Calculated properties

Ga₂Nb₃ in P4/mbm, relaxed using the r2SCAN functional | r²SCAN | mean Fermi velocity v_F: 5.04 ×10⁵ m/s
MgP₄Rh₆ in P-6m2, relaxed using the r2SCAN functional | HSE06 | mean Fermi velocity v_F: 4.02 ×10⁵ m/s